First-principles data

At the DFT-r2SCAN level, a CaCu2Zn3(0001) slab (P6/mmm) (remark: on the CaCu2 side of (0001), O next to Ca, H to Ca and Cu) shows an energy barrier for H2O dissociation from the molecularly adsorbed state (r²SCAN) of 0.61 eV and a r2SCAN transition-state energy for H2O dissociation of -0.137 eV.

According to r2SCAN+D4, Ge2Te3 (P-31m) has a net spin moment of 0.00 μB/atom.

At the DFT-r2SCAN level, Mg3AuGa3 (C2/m) shows a modulus of rigidity of 22 GPa and an E of 58 GPa.

According to r2SCAN+rVV10, Rb2AuCd (Cmcm) has a mean atomic volume of 36.6 Å^3/atom.

At the r2SCAN+rVV10 level, antiperovskite La3SnC shows a mean atomic volume of 28.1 Å^3/atom.

At the r2SCAN+rVV10 level, La16C (P3m1) shows a mass per unit volume of 6.12 g/cm3, a cohesive energy Ec of 4.47 eV/atom and a DOS at EF of 0.817 per eV per atom.

At the r2SCAN+rVV10 level, Gd2In3Sn3 (Pmmm) shows a formation energy from the elements of -0.53 eV/atom.

At the DFT-r2SCAN level, Y6Mg5Sn (Cmmm) shows a formation energy from the elements of -0.25 eV/atom.

At the DFT-r2SCAN level, CoNb8Mo3O32 (P1) shows an incompressibility of 128 GPa.

According to r2SCAN+rVV10, Bi24ZrSb7S48 (P1) has a mean atomic volume of 25.6 Å^3/atom.

According to G0W0 with spin-orbit coupling, WSiO5 (P4/n) has a computed band-gap energy of 5.25 eV.

According to DFT-HSE06, Ga8SbAs7 (F-43m) has a formation energy from the elements of -0.41 eV/atom.